Relaxed structures from a DFT study of the aqueous cleavage of the Zr-O bond of Zr(OSiH3)2(OH)-OSiH3 (a cluster model of a silicate of Zr) by F⁻; 3 further explicit waters

They can include metastable forms and fragments. Learned potentials proposed many of the starting structures.

The reactants' complex (1 F, 16 H, 7 O, 3 Si and 1 Zr atoms, charge -1, singlet), relaxed in B3LYP-D4 in a continuum of water:
28
pbc="F F F"
O 1.595 -1.285 0.071
Zr -0.527 -0.386 -0.176
O 0.544 1.301 -0.656
Si 1.355 2.669 -0.353
O -0.598 -1.201 -2.017
Si -0.143 -1.405 -3.564
O -2.304 0.592 -0.233
Si -2.986 2.062 -0.367
F -0.087 -1.588 3.463
O -1.104 -1.996 0.915
O -0.162 0.405 1.97
O 2.093 -2.409 2.409
H 1.824 -1.737 0.94
H 0.6 3.866 -0.816
H 2.681 2.679 -1.031
H 1.601 2.832 1.111
H 0.816 -0.347 -3.988
H 0.518 -2.725 -3.757
H -1.32 -1.346 -4.473
H -2.407 3.022 0.614
H -4.452 1.983 -0.116
H -2.789 2.633 -1.728
H 0.555 1.031 2.15
H -0.864 -2.089 1.859
H -0.104 -0.342 2.664
H 2.336 -0.697 -0.141
H 2.078 -3.376 2.36
H 1.249 -2.149 2.889

The products' complex (1 F, 16 H, 7 O, 3 Si and 1 Zr atoms, charge -1, singlet), relaxed in B3LYP-D4 in a continuum of water:
28
pbc="F F F"
O 1.57 1.226 2.754
Zr -0.05 0.527 1.755
O -0.244 -1.285 2.725
Si -0.087 -2.896 2.673
O 0.993 -0.307 0.212
Si 1.324 -1.429 -0.909
O -0.324 1.993 -2.015
Si 1.089 2.281 -2.809
F -1.338 1.379 3.083
O -1.998 -0.265 0.687
O -1.937 -0.167 -1.979
O -0.418 2.196 0.499
H 2.485 1.091 2.471
H -1.149 -3.521 1.833
H 1.227 -3.307 2.1
H -0.187 -3.49 4.036
H 2.695 -1.981 -0.722
H 0.367 -2.569 -0.841
H 1.256 -0.87 -2.286
H 1.061 1.528 -4.086
H 2.263 1.857 -2.004
H 1.242 3.729 -3.117
H -2.019 -0.249 -0.313
H -2.271 -1.158 0.947
H -2.788 0.079 -2.373
H -1.35 0.622 -2.112
H -1.052 2.872 0.776
H -0.357 2.114 -0.985

An intermediate (1 F, 16 H, 7 O, 3 Si and 1 Zr atoms, charge -1, singlet), relaxed in B3LYP-D4 in a continuum of water:
28
pbc="F F F"
O -1.264 -1.394 1.648
Zr -0.592 -1.105 -0.316
O 0.695 0.329 0.369
Si 1.285 1.803 0.684
O -0.314 -0.483 -2.281
Si 0.684 0.476 -3.124
O 0.819 -2.555 -0.395
Si 2.266 -3.071 -0.922
F -2.116 -2.307 -0.941
O -2.205 0.581 -0.371
O -1.098 0.508 3.466
O -2.395 2.162 1.764
H -0.161 0.729 3.579
H 1.512 1.99 2.146
H 0.363 2.883 0.236
H 2.591 2.019 -0.001
H 0.571 1.902 -2.704
H 2.112 0.08 -2.953
H 0.38 0.417 -4.582
H 3.351 -2.127 -0.533
H 2.592 -4.403 -0.342
H 2.289 -3.202 -2.405
H -1.115 -0.251 2.806
H -2.277 1.204 0.411
H -2.165 1.14 -1.161
H -2.028 -1.955 1.84
H -1.897 2.983 1.637
H -1.886 1.648 2.446

An intermediate (1 F, 16 H, 7 O, 3 Si and 1 Zr atoms, charge -1, singlet), relaxed in B3LYP-D4 in a continuum of water:
28
pbc="F F F"
O -0.373 -0.481 2.597
Zr -0.121 -1.424 0.735
O 0.564 -1.968 -1.151
Si 0.156 -2.15 -2.707
O -1.511 -0.149 -0.049
Si -1.974 1.115 -0.95
O 1.404 0.303 0.267
Si 2.479 0.343 -1.012
F 1.486 -2.38 1.548
O -1.371 -2.996 0.991
O -1.22 1.988 2.851
O 0.772 2.652 1.178
H -0.962 1.016 2.78
H -0.658 -3.383 -2.915
H 1.363 -2.265 -3.574
H -0.648 -1.002 -3.214
H -2.576 2.185 -0.105
H -3 0.714 -1.953
H -0.833 1.72 -1.692
H 3.317 1.555 -0.824
H 3.331 -0.862 -0.966
H 1.789 0.447 -2.316
H -2.087 2.059 2.425
H -2.215 -3.116 0.535
H 0.017 2.508 1.813
H 0.219 -0.687 3.334
H 1.481 3.051 1.706
H 1.17 1.207 0.668

A reactant or product on its own (10 H, 4 O, 3 Si and 1 Zr atoms, singlet), relaxed in B3LYP-D4 in a continuum of water:
18
pbc="F F F"
O -0.177 1.186 2.701
Zr -0.096 0.355 0.902
O -0.462 1.687 -0.505
Si -0.64 2.58 -1.862
O -1.45 -1.08 0.839
Si -2.496 -2.246 0.376
O 1.692 -0.404 0.566
Si 3.131 -1.044 0.136
H 0.309 1.961 3.02
H -0.768 4.02 -1.515
H 0.538 2.41 -2.753
H -1.858 2.16 -2.602
H -1.784 -3.538 0.197
H -3.55 -2.425 1.408
H -3.148 -1.882 -0.909
H 2.962 -2.459 -0.288
H 4.076 -1.004 1.283
H 3.722 -0.279 -0.993

A reactant or product on its own (1 F, 7 H, 3 O, 2 Si and 1 Zr atoms, singlet), relaxed in B3LYP-D4 in a continuum of water:
14
pbc="F F F"
O -2.078 -0.883 1.851
Zr -0.406 0.061 1.413
F 0.288 0.909 3.045
O -0.777 1.425 0.049
Si -0.959 2.356 -1.284
O 0.889 -1.191 0.639
Si 1.927 -2.066 -0.277
H -2.584 -1.537 1.347
H -0.524 3.747 -0.996
H -2.385 2.378 -1.702
H -0.141 1.82 -2.403
H 1.356 -3.41 -0.549
H 2.176 -1.38 -1.57
H 3.219 -2.23 0.437
